Simulation summary

Ga6Al2N5P3 [Pm, No. 6], point defect C_P (site 1 of 3), substitution level 1/6 | hybrid DFT (HSE06) (remark: doubtful) | substitutional energy 1.85 eV
SnSi6C4Ge3 [Cm, No. 8], neutral point defect V_C (site 2 of 4), 42-atom supercell | GFN1-xTB (tight binding) | D(E) averaged from about 0.4 eV below to about 0.4 eV above EF 0.159 states/eV per atom
SO3 [P21/c, No. 14], point defect H_O (site 1 of 3), substitution level 1/24 | rVV10 | substitutional energy 2.19 eV
Y2Pd2Ga [P4/mbm] | DFT-PBEsol (remark: doubtful) | D(E) averaged from about 0.2 eV below to about 0.2 eV above EF 0.525 states/eV per atom
ordered ZrS0.5Se1.5 [Pmn21, No. 31], 2D slab, layer number N = 1 | r²SCAN+rVV10 | cleaving energy 0.28 J/m^2
Ag2HgGeS2Se2 [Fmm2], (110) surface, 11.5 Å film | r²SCAN+SOC (remark: doubtful: it includes the strain energy of another functional's geometry) | surface energy γ 0.42 J/m^2
CaScAu4Al2 [R-3m, No. 166], neutral point defect Sc_Ca, relative to the pure elements, supercell of 32 atoms | r²SCAN+SOC (remark: doubtful: it includes the strain energy of another functional's geometry) | formation energy E_f -0.07 eV
BaBe2N2 [I4/mcm, No. 140], (101) slab, 4.7 Å thick | DFT (r2SCAN) | E_vac − E_CBM 0.89 eV
ordered HfSe1.5Te0.5 [Pm, No. 6] | DFT (LDA) (remark: doubtful: it includes the strain energy of another functional's geometry) | E_form -1.18 eV/atom
BaMnAs2O8 [C2/m, No. 12] | DFT (r2SCAN) (remark: not the ground state) | minimum distance between any two atoms 1.661 Å
Mg4Ag3Ge [R-3m] | DFT-PBEsol | elastic stiffness constant C33 121.6 GPa | elastic stiffness constant C44 20.99 GPa | ν_VRH 0.354 | vL (polycrystal) 4.131 km/s | aggregate shear-wave velocity VS 1.962 km/s | θD from elastic constants 250.9 K
RhPd3 [I4/mmm], (100) surface, 3.9 Å film | HSE12s (remark: doubtful: it includes the strain energy of another functional's geometry) | surface energy γ 1.57 J/m^2
Ti2FeRuAl4 [P-4m2, No. 115] | DFT-PBEsol | theoretical energy band gap 0.33 eV
PtAgBi6 [R-3, No. 148], (11-20) slab, 7.0 Å thick | DFT-PBEsol | work function 3.99 eV
CaCu2O3 [Pmmn, No. 59], point defect Sr_Ca, substitution level 1/8 | hybrid DFT (HSE06) (remark: doubtful: it relaxed to a cell whose proportions differ from the given one's by over 8%) | D(E) averaged from about 0.4 eV below to about 0.4 eV above EF 0.128 states/eV per atom
IrCoPtAl [P4mm], (110) surface, 7.8 Å film | DFT (LDA) | net spin moment 0.55 μB per atom
ordered Fe2Se0.5S2.5 [C2, No. 5] | DFT (r2SCAN) | E_form -0.32 eV/atom
HfRh6Al5 [Cmmm, No. 65], (010) slab, 12.6 Å thick | r²SCAN+SOC | D(E) averaged from about 0.2 eV below to about 0.2 eV above EF 0.413 states/eV per atom
CuInSn2 [P4/mmm, No. 123], (110) slab, 11.3 Å thick | DFT-PBEsol | surface energy γ 0.46 J/m^2
SrHfPt [P4/nmm], (100) surface, 11.7 Å film | MS0 (remark: doubtful: it includes the strain energy of another functional's geometry) | surface energy γ 1.20 J/m^2
MgHfNiZn [F-43m, No. 216], (110) slab, 11.1 Å thick | vdW-DF-cx | work function 3.65 eV
NiCN2 [Cmcm, No. 63], neutral point defect V_Ni, relative to the pure elements, supercell of 32 atoms | PET-OMat-S (machine-learned potential) | formation energy E_f 0.89 eV
rock salt KBr [Fm-3m, No. 225], (001) slab, 13.1 Å thick | DFT-PBEsol | surface energy γ 0.12 J/m^2
Ga6NSbP2As2 [Pm] | PET-OMAD-S (machine-learned potential) (remark: doubtful: the cell and its end members may not have kept one structure) | mixing energy relative to Ga6NP3As2 and Ga6NSb3As2 in the Pm structure 16.53 meV atom⁻¹
Sb4Te3 [R-3m, No. 166], point defect Cd_Sb (3-fold site), substitution level 1/16 | hybrid DFT (HSE06) (remark: doubtful: it includes the strain energy of another functional's geometry) | substitutional energy 0.65 eV
CsYMnBr6 [P312], (11-20) surface, 7.0 Å film | r²SCAN+rVV10 | largest local magnetic moment (spin contribution) 4.468 μ_B
Ca2HgBr6 [C2/m, No. 12], 2D slab, number of layers: 3 | DFT (LDA) | IP 7.47 eV
Nb2Co7, (001)-oriented film, about 12 Å thick, with copper in place of the outermost cobalt | WC | D(E) averaged from about 0.2 eV below to about 0.2 eV above EF 1.161 states/eV per atom | spin polarization around the Fermi energy -39.45 % | largest local magnetic moment (spin contribution) 0.916 μ_B
Mg2NF [I41/amd, No. 141], (001) slab, 10.0 Å thick | MS-B86bl | surface energy γ 0.81 J/m^2
Ba3Ru2ZnO9 [P-3m1, No. 164], point defect Re_Ru, substitution level 1/4 | vdW-DF-C09 | D(E) averaged from about 0.4 eV below to about 0.4 eV above EF 0.492 states/eV per atom
V3Te [Pm-3n, No. 223], point defect Ta_V, substitution level 1/24 | DFT-PBEsol | substitutional energy 0.59 eV
VPt6Pd [P4/mmm, No. 123] | r²SCAN+rVV10 | D(E) averaged from about 0.4 eV below to about 0.4 eV above EF 1.007 states/eV per atom